Computed values

At the r²SCAN level, orthorhombic Ca2ZrS4 (calcium zirconium sulfide) (space group Pbam, No. 55) shows a Zr 4d orbital occupancy per atom of 2.5, a S 3p orbital occupancy per atom of 5.1 and a centre of gravity of the occupied S 3p states with respect to the top of the valence band of -2.03 eV. At the r²SCAN level, tetragonal Hf5VSi4 (hafnium vanadium silicide) (space group P4/m, No. 83) shows a Hf 5d orbital occupancy per atom of 3.2, a Hf 5d-band center vs. EF (occupied states) of -2.24 eV, a V 3d orbital occupancy per atom of 3.8, a V 3d-band center vs. EF (occupied states) of -1.48 eV, a Si 3p orbital occupancy per atom of 3.0 and a Si 3p-band center vs. EF (occupied states) of -3.44 eV. At the r²SCAN level, monoclinic intermetallic CrZn2Al8 (space group C2/m, No. 12) shows a Cr 3d orbital occupancy per atom of 5.2, a Cr 3d-band center vs. EF (occupied states) of -2.11 eV, a Zn 3d orbital occupancy per atom of 9.9, a Zn 3d-band center vs. EF (occupied states) of -7.95 eV, an Al 3p orbital occupancy per atom of 2.3 and an Al 3p-band center vs. EF (occupied states) of -4.39 eV. At the r²SCAN level, cubic CaDyReH6 (calcium dysprosium rhenium hydride) (space group F-43m, No. 216) shows a Dy 5d orbital occupancy per atom of 1.8, a centre of gravity of the occupied Dy 5d states with respect to the top of the valence band of -2.66 eV, a Re 5d orbital occupancy per atom of 6.6, a centre of gravity of the occupied Re 5d states with respect to the top of the valence band of -1.10 eV, a H 1s orbital occupancy per atom of 1.2 and a centre of gravity of the occupied H 1s states with respect to the top of the valence band of -3.87 eV. At the r2SCAN+U level, Na2ZnMn2O6 (space group C2/m) shows a Zn 3d orbital occupancy per atom of 9.9, a centre of gravity of the occupied Zn 3d states with respect to the top of the valence band of -4.28 eV, a Mn 3d orbital occupancy per atom of 4.8, a centre of gravity of the occupied Mn 3d states with respect to the top of the valence band of -3.91 eV, an O 2p orbital occupancy per atom of 5.1 and a centre of gravity of the occupied O 2p states with respect to the top of the valence band of -2.76 eV. At the r²SCAN level, SrRhPdSb2 (space group P4/nmm) shows a Rh 4d orbital occupancy per atom of 8.6, a Rh 4d-band center vs. EF (occupied states) of -2.62 eV, a Pd 4d orbital occupancy per atom of 9.4, a Pd 4d-band center vs. EF (occupied states) of -3.49 eV, a Sb 5s orbital occupancy per atom of 1.7 and a Sb 5s-band center vs. EF (occupied states) of -9.92 eV. At the r²SCAN level, Sr2Pt6GeAs (space group C2/m) shows an As 4s orbital occupancy per atom of 1.6, an As 4s-band center vs. EF (occupied states) of -12.61 eV, an As 4p orbital occupancy per atom of 3.7 and an As 4p-band center vs. EF (occupied states) of -4.93 eV. According to r2SCAN+U+rVV10, monoclinic HgFeO3 (mercury iron oxide) (space group P21/m, No. 11) has a Hg 5d orbital occupancy per atom of 9.7, a centre of gravity of the occupied Hg 5d states with respect to the top of the valence band of -5.61 eV, a Fe 3d orbital occupancy per atom of 5.7, a centre of gravity of the occupied Fe 3d states with respect to the top of the valence band of -5.74 eV, an O 2p orbital occupancy per atom of 5.0 and a centre of gravity of the occupied O 2p states with respect to the top of the valence band of -3.20 eV. According to r²SCAN, rhombohedral intermetallic La2ScNi9 (space group R-3m, No. 166) has a Ni 3d orbital occupancy per atom of 8.8 and a Ni 3d-band center vs. EF (occupied states) of -2.03 eV. At the r²SCAN level, C1b MnNiSb shows a Sb 5p orbital occupancy per atom of 3.9 and a Sb 5p-band center vs. EF (occupied states) of -3.88 eV. At the r2SCAN+rVV10 level, kesterite Cu2GeTe4Zn shows a Ge 4p orbital occupancy per atom of 2.4, a Te 5s orbital occupancy per atom of 1.8, a Te 5s-band center vs. EF (occupied states) of -11.94 eV, a Te 5p orbital occupancy per atom of 4.6 and a Te 5p-band center vs. EF (occupied states) of -3.46 eV. According to r2SCAN+rVV10, In3SnBi (space group C2/m) has an In 5s orbital occupancy per atom of 1.3, an In 5s-band center vs. EF (occupied states) of -4.91 eV, an In 5p orbital occupancy per atom of 1.8, an In 5p-band center vs. EF (occupied states) of -3.44 eV, a Sn 5s orbital occupancy per atom of 1.5 and a Sn 5s-band center vs. EF (occupied states) of -6.86 eV.